Simulation summary

(1 0 2) NiPt3 surface [P4/mmm], outermost layer Pt, subsurface NiPt
functional: r²SCAN
sphere-integrated magnetisation of the outermost platinum atoms: 0.23 Bohr magnetons
sphere-integrated magnetisation of the outermost nickel atoms: 1.16 Bohr magnetons

Ti2Cu3 [I4/mmm], (001) surface, ending in Cu over Ti
functional: r²SCAN
sphere-integrated magnetisation of the outermost titanium atoms: 0.85 Bohr magnetons

(1 1 0) gamma′-tetrairon nitride surface, outermost layer a half layer of Fe, subsurface Fe2N
functional: r²SCAN
sphere-integrated magnetisation of the outermost iron atoms: 2.76 Bohr magnetons

(1 0 0) KNaGdNbO5 surface [P4/nmm], outermost layer 2 O, subsurface KNaGdNbO
functional: r²SCAN
sphere-integrated magnetisation of the outermost gadolinium atoms: 6.83 Bohr magnetons

CaFe2Si2 [I4/mmm], (001) surface, ending in half a plane of Ca over Si
functional: r²SCAN
sphere-integrated magnetisation of the outermost iron atoms: 2.34 Bohr magnetons

(11-23) Na2Mn3Cl8 surface [R-3m], outermost layer 0.5 Cl (out of 2 Cl), subsurface a half layer of Mn, 1.5 Cl (out of 2 Cl) and Cl
functional: r2SCAN+U
sphere-integrated magnetisation of the outermost manganese atoms: 4.34 Bohr magnetons

(0 0 1) low-temperature tetragonal La2NiO4 surface, outermost layer 2 O, subsurface 2 La
functional: r2SCAN+U
sphere-integrated magnetisation of the outermost nickel atoms: 1.62 Bohr magnetons

(1 2 1) Sr2MnTeO6 surface [I4/m], outermost layer a half layer of Te, subsurface SrO
functional: r2SCAN+U
sphere-integrated magnetisation of the outermost manganese atoms: 3.09 Bohr magnetons